DFT results

Formula	System	Functional	Remark	Result
H3O⁺-assisted cleavage of the Si–O bond by HF in water for the Si(OH)F2-OSi(OH)3 cluster model of SiO2	explicit solvation by 3 extra waters, 1 molar etchant in preassociated form, associative channel	LC-ωPBE-D3(BJ)/SMD//B3LYP-D4	this method missed its lab check; the change with temperature is unreliable	log10 of the Eyring rate per bond in s⁻¹ (80 °C, 1 mol/L of preassociated etchant) 4.3
pristine (101) facet of anatase TiO2	ligand transfer O* + SO2Cl2 → O-SO2Cl* + Cl*, which hands Cl to a top Ti atom (originally bonded to 5 O), A = 1.55 nm² per surface cell	rev-vdW-DF2//r²SCAN+rVV10	not checked against measurements	adsorption energy before reaction (negative if bound) -0.52 eV; reaction energy (from the separated reactants to the product) -1.24 eV; reaction energy (from the separated reactants to the product, at the best site found) -1.54 eV